First-principles data

When Al(N(CH3)2)I2(ads) on gamma-TiAl(110) (Al-terminated) is calculated with rev-vdW-DF2 (remark: some starts fell apart, so it may be short-lived), the d_max(Al-I) within the adsorbate is 2.79 Å.